{"formula": "SnSi₃O₈", "sg": "#5", "xc": "WC", "remark": "doubtful", "hole eff. mass (directional harmonic avg.) [m_e]": 4.612}
{"formula": "InGa₂YN₄", "sg": "#111", "xc": "LDA", "hole eff. mass (directional harmonic avg.) [m_e]": 1.576}